First-principles data

CuLiAs (space group P4/nmm, No. 129), no spin by r2SCAN+rVV10 => formation energy -0.4 eV per atom
IrS2 (space group Pbcn, No. 60) by r2SCAN => formation energy -0.4 eV per atom; vs lab value: IrS2 (Pnma): formation enthalpy = -138 kJ/mol